Calculated properties

Calculations on one NH3 molecule in porous organosilicate glass (SiCOH) with two methyl groups to three Si (modelled as Si27C18O45H54) (at one cell's bottleneck, centred 1.75 Å from the nearest atom of the undisturbed glass, closest contact H to H 2.25 Å) with PBE0-D3(BJ) on r2SCAN+rVV10 geometries (remark: not checked against measurements; the glass is a bond-switching model; one of the path's saddles is unconfirmed, so the barrier may be too low) yield a barrier to permeation (highest point of the easiest path through the glass, relative to the free gas) of -0.16 eV and a barrier to diffusion (highest point of the easiest path through the glass, relative to the lowest site) of 0.17 eV.

Calculations on the surface reaction CH3CC(ads) + O(ads) → CH2CC(ads) + OH(ads) on Cu(111) with harmonic transition-state theory on RPBE//rev-vdW-DF2 yield a log10 of the forward rate constant in s⁻¹ (200 °C, per site at unit coverages) of 6.6, a log10 of the forward rate constant in s⁻¹ (300 °C, per site at unit coverages) of 7.5, a log10 of the forward rate constant in s⁻¹ (400 °C, per site at unit coverages) of 8.2 and a log10 of the backward rate constant in s⁻¹ (300 °C, per site at unit coverages) of 11.7.

With RPBE//rev-vdW-DF2, we obtain for the surface reaction MoO2I2(ads) + Al(ads) → MoO2I(ads) + AlI(ads) on Mo(321) an activation barrier from the separately adsorbed reactants of 0.26 eV.

Calculations on a nitrogen–nitrogen defect pair (N_Si–N_Si) in diamond cubic Si (No. 227) (charge 0, D3d symmetry, atom: one of the defect's two N, with 3 Si as neighbours) with r2SCAN yield a single-atom (Einstein) wavenumber (stiffest axis, with all other atoms held) of 615 cm-1, a single-atom (Einstein) wavenumber (middle axis, with all other atoms held) of 614 cm-1 and a single-atom (Einstein) wavenumber (softest axis, with all other atoms held) of 347 cm-1.

With HSE06-D3(BJ)//r2SCAN+rVV10, we obtain for the reaction SiH2* → SiH* + H* (decomposition of an adsorbed fragment; the group's H moves to a surface Si atom that is bonded to its site) bridging neighbouring atoms of two dimers in one row (Si and Si) on otherwise clean Si(001) 2×1 surface with one Ge atom in the nearest equivalent outermost-layer site not bonded to the site (2.36 nm² supercell) (remark: not checked against measurements; the reference surface relaxed to a lower form) a reaction energy of 0.23 eV and a reaction energy (to the product, at the best site found) of -0.34 eV.

Calculations on Rh(CH2CHCHCH2)Cp adsorbed on Rh(111) with rev-vdW-DF2 (remark: some starts fell apart, so it may be short-lived) yield a shortest bond from adsorbate Rh to surface Rh of 2.57 Å, a shortest bond from adsorbate C to surface Rh of 2.12 Å, a longest Rh-C bond length within the adsorbate of 2.51 Å, a longest C-C bond length within the adsorbate of 1.49 Å, a Rh-H bond length within the adsorbate of 1.93 Å and a C-H bond length within the adsorbate of 1.14 Å.

Calculations on aluminum incorporated on the silicon sublattice in NiSi (No. 62) (chemical-potential range limited by precipitation of the pure elements or by vacancies forming spontaneously, without other compounds as competing phases) with PBEsol on r2SCAN geometries (remark: not checked against measurements) yield a solution energy (Ni-rich, Al from bulk Al) of -1.15 eV and a solution energy (Si-rich, Al from bulk Al) of 0.04 eV.

Calculations on Ir(111) with adsorbed GaCl3 and no other surface species or termination layer (associative (non-dissociative) adsorption at 0.98 nm⁻²) with vdW-DF2 (remark: the same calculation in r2SCAN+rVV10 missed its lab check; counts from the monomer, though the vapour can be largely dimers; at best metastable, as a reacted form is lower in r2SCAN+rVV10) yield an adsorption energy (negative if bound) of -1.63 eV.

With PBEsol on r2SCAN geometries, we obtain for cobalt diffusion by exchange with a vacancy in TaSi2 (No. 180) (on the Ta sublattice, in a pair with one Ta vacancy) (remark: not checked against measurements) a solute-vacancy binding energy (positive if they attract) of 0.17 eV.

With ωB97M-V/SMD//B3LYP-D4 with no outer waters, we obtain for [Pb(C6H4N3)(H2O)5]⁺ in aqueous solution (roughly pentagonal pyramidal, singlet, ligand bound by 1 ring N; ligand, in any protonation state: benzotriazole) an intrinsic atomic orbital charge on Pb of 1.27 e, an intrinsic atomic orbital charge on the benzotriazole ligand of -0.59 e, a mean intrinsic atomic orbital charge per water ligand of 0.06 e and an intrinsic atomic orbital charge on the most positive H of 0.420 e.

With ωB97M-V/SMD//B3LYP-D4, we obtain for the aqueous oxidation of the Si-H bond of Si(BH3⁻)(SiH3)(OH)-H (a cluster model of silicon with boron) by peracetic acid (oxidation in a single elementary step, 1 molar etchant, 3 more waters included explicitly) (remark: this method missed its lab check; B3LYP-D4 and ωB97M-V disagree, so the saddle may be misplaced) a gas-phase electronic part of the Gibbs energy barrier at 25 °C of -9.3 kJ/mol, a continuum solvation part of the Gibbs energy barrier at 25 °C of 57.7 kJ/mol, a zero-point part of the Gibbs energy barrier at 25 °C of 3.4 kJ/mol, a thermal enthalpy part of the Gibbs energy barrier at 25 °C of -0.2 kJ/mol and an entropic (-TΔS) part of the Gibbs energy barrier at 25 °C of 52.8 kJ/mol.

Calculations on one HF molecule in a-C:H with 36 at.% H (modeled as C96H54) with transition-state theory on rev-vdW-DF2 on r2SCAN+rVV10 geometries (remark: not checked against measurements; the glass is a bond-switching model; may hold only below about 10^2 Pa; uncertain by an order of magnitude or more; a real film may be far more permeable) yield a log10 of the permeability in mol/(m s Pa) (dilute gas, 25 °C, median over 5 cells) of -28.3.

Calculations on N on C's site next to interstitial H in 4H-SiC (P63mc) (4H polytype, charge 0, Cs symmetry, local vibrational mode: the highest of 4) with r2SCAN yield a share of the mode's kinetic energy (on the defect's H) of 0.97 and an angle of the motion from the c axis (for the defect's H) of 90 degrees.

Calculations on the reaction Al(CH3CH(CH2)CH3)2* + Co(tmeda)Cl2* → Al(CH3CH(CH2)CH3)2Cl* + Co(tmeda)Cl* on Al/Co-terminated CoAl(110) (tmeda: tetramethylethylenediamine) with harmonic transition-state theory on RPBE//rev-vdW-DF2 (remark: may include the slab's own magnetism; close to its periodic image, so may depend on the cell's size; no saddle, as the path falls straight to the products) yield a log10 of the forward rate constant in s⁻¹ (200 °C, per site at unit coverages) of 12.3, a log10 of the forward rate constant in s⁻¹ (300 °C, per site at unit coverages) of 12.2, a log10 of the forward rate constant in s⁻¹ (400 °C, per site at unit coverages) of 12.2 and a log10 of the backward rate constant in s⁻¹ (300 °C, per site at unit coverages) of 6.4.

With r2SCAN+rVV10, we obtain for the removal of one surface atom as Ni(g) on Cl-covered Ni(111) at a coverage of 4.8 Cl atoms/nm², starting from the clean surface (0.62 nm² supercell) (remark: not checked against measurements; an upper bound; its electronic state is in doubt) a removal energy (at the easiest site found, with any ligands taken from the surface) of 5.94 eV.

Calculations on the surface dissociation step CHNH2* + * → CHNH* + H* on Co/Si-terminated CoSi(100) with RPBE//rev-vdW-DF2 (remark: not checked against measurements) yield a reaction energy (each species adsorbed separately) of 0.21 eV.

Calculations on Ti(CH3) adsorbed on the Al-terminated Al3Ti(110) surface with r2SCAN+rVV10//rev-vdW-DF2 (remark: the same calculation in rev-vdW-DF2 missed its lab check) yield a formation energy (against Ti(s), CH4(g) and H2(g)) of 0.48 eV.

Calculations on palladium incorporated on the hafnium sublattice in m-HfO2 (total spin moment of 0 μB in the 0 charge state and 1 μB in the -1 charge state) with r2SCAN (remark: this method missed its lab check) yield a transition level above valence band (0/-1) of 1.79 eV and a transition level below conduction band (0/-1) of 2.80 eV.

With ωB97M-V//ωB97X-D3(BJ), we obtain for the gas-phase dissociation Ni(dmap) → Ni + dmap (dmap: 1-dimethylamino-2-propoxo) (remark: not checked against measurements; the double hybrid and the other functionals disagree) a bond dissociation energy at 0 K of 3.75 eV.

With HSE06 + transition-state theory with r2SCAN prefactors, we obtain for interstitial H in amorphous Ga-Zn-O with an Ga/Zn atomic ratio of 1/5 (S4 (150-atom structural model)) (remark: a learned potential made the glass; the activation energy is too high, to judge by measurements) a log10 of the defect's diffusivity in cm²/s (at 100 °C, Fermi level at the conduction band minimum, with trapping at charge -1) of -15.5, a log10 of the defect's diffusivity in cm²/s (at 200 °C, Fermi level at the conduction band minimum, with trapping at charge -1) of -12.6, a log10 of the defect's diffusivity in cm²/s (at 300 °C, Fermi level at the conduction band minimum, with trapping at charge -1) of -10.6 and a log10 of the defect's diffusivity in cm²/s (at 400 °C, Fermi level at the conduction band minimum, with trapping at charge -1) of -9.3.

With r2SCAN, we obtain for an O atom (bonded to 2 In and 2 Zn; 2.91 Å from the defect) at an O vacancy holding two H (charge 0; as two H on metals; the missing O was bonded to 1 In and 3 Zn; nearest metals Zn at 1.9 Å, Zn at 1.9 Å, In at 2.1 Å, Zn at 2.2 Å and In at 3.6 Å) in a-InGaZnO (In:Ga:Zn = 5:1:6) (remark: such values missed their lab check; a learned potential made the glass) a quadrupole coupling C_Q of ¹⁷O of 1.90 MHz and a field-gradient asymmetry η of 0.52.

Calculations on the 7-cation-layer brookite TiO2(010) slab in vacuum (bare slab, Miller indices for a 9.2 × 5.4 × 5.1 Å cell) with one-shot HSE06 on r2SCAN+rVV10 orbitals and geometries (remark: not checked against measurements) yield a surface energy (mean of both faces) of 0.9 J/m2.

Calculations on cation-deficient wurtzite AlN with 2.08% of cation sites vacant to compensate O on 6.25% of anion sites ((0001)-oriented layer strained -3% along both in-plane axes, Al47N45O3 cell) with r2SCAN (remark: the same calculation in r2SCAN+rVV10 missed its lab check) yield an electromechanical coupling kt² of 2.6 %.

With HSE06 on r2SCAN geometries, we obtain for an O atom (bonded to 1 In and 3 Zn; 3.16 Å from the defect) at an O vacancy holding one H (charge +1; as H on metal; the missing O was bonded to 1 In and 2 Zn; nearest metals In at 1.9 Å, Zn at 2.2 Å, Zn at 2.3 Å, Zn at 3.3 Å and In at 4.1 Å) in low-density amorphous InGaZnO4 (5.24 g/cm³) (remark: such values missed their lab check; a learned potential made the glass; includes a lasting rearrangement of the glass) a quadrupole coupling C_Q of ¹⁷O of 2.31 MHz.

With r2SCAN, we obtain for w-GaN:In with In at 8.33% of cation sites ((0001) film, biaxial strain ε = -1%, one Ga44In4N48 quasirandom cell, no domain walls) (remark: not checked against measurements) a piezoelectric constant e33 of 0.67 C/m², a piezoelectric constant e31 of -0.53 C/m², a piezoelectric constant e15 of -0.35 C/m² and a piezoelectric constant e31,f of a clamped film of -0.70 C/m².

Calculations on gaseous SeMe(vinyl) (name: methyl(vinyl)selenium) with CCSD(T)//ωB97X-D3(BJ) (remark: not checked against measurements) yield a vertical ionization energy of 8.26 eV and an adiabatic ionization energy of 8.14 eV.

Calculations on a C atom (bonded to H, N and C, and to W of the surface; one of 2 alike) of intact adsorbed pyrrole on bare (110)-oriented tungsten surface (0.88 nm⁻² coverage) with r2SCAN ΔSCF on r2SCAN+rVV10 geometries (remark: not checked against measurements) yield a core-level C 1s binding-energy shift (relative to C bonded to H, N and C in gaseous pyrrole, after adding the adsorbate-free surface's work function) of -1.07 eV, an initial-state part of the C 1s shift (relative to C bonded to H, N and C in gaseous pyrrole, after adding the adsorbate-free surface's work function) of 1.97 eV and a final-state (screening) part of the C 1s shift (relative to C bonded to H, N and C in gaseous pyrrole, after adding the adsorbate-free surface's work function) of -3.04 eV.

Calculations on a silicon vacancy defect in hafnon (HfSiO4) (charge -1, spin 1/2, about C1 symmetry, nucleus: Si with 4 O at 1.63 Å, 2.91 Å from the atom with the most spin) with r2SCAN on HSE06 geometries yield a net spin on the atom (in its Voronoi cell) of 0.000 electrons.

With HSE06//r2SCAN+rVV10, we obtain for the removal of one surface atom as H2O(g) on otherwise bare Y2O3(111) slab in the bixbyite structure carrying 6.2 adsorbed HF per nm² (1.94 nm² supercell) (remark: not checked against measurements; a rebuilt layer, which a real surface needn't reach; an upper bound) a removal energy (at the easiest site found, with any ligands taken from the surface) of 0.63 eV.

Calculations on the etch step *OH + *OH → *O + H2O(g) (H2O forming from OH and a neighbouring OH; once the site has reacted with 2 HBr) on clean α-Al2O3(0001) surface (cell area 1.37 nm²) with transition-state theory on RPBE//r2SCAN+rVV10 (remark: not checked against measurements; the initial surface may have a lower form; the products lie above the transition state) yield a log10 of the rate constant of crossing the barrier in s⁻¹ (25 °C) of -5.2, a log10 of the rate constant of crossing the barrier in s⁻¹ (250 °C) of 2.9 and a log10 of the rate constant of crossing the barrier in s⁻¹ (600 °C) of 7.2.

With ωB97X-D3(BJ), we obtain for the ligand-exchange pathway from TiBr4 + SiH2I2 to TiBr3I + SiH2BrI in the gas phase a Ti-I distance (new bond in the first product) of 2.49 Å, a Ti-I Mayer bond order (new bond in the first product) of 1.33, a Hirshfeld charge on the Ti in the first product of 0.27 e, a Si-Br distance (new bond in the second product) of 2.20 Å, a Si-Br Mayer bond order (new bond in the second product) of 1.17 and a Hirshfeld charge on the Si in the second product of 0.27 e.

With ωB97M-V//ωB97X-D3(BJ), we obtain for the gas-phase dissociation Ir(Me-amd)(cod) → Ir(Me-amd) + cod (Me-amd: N,N'-dimethylacetamidinato, cod: 1,5-cyclooctadiene) (remark: not checked against measurements) a bond dissociation energy at 0 K of 4.89 eV.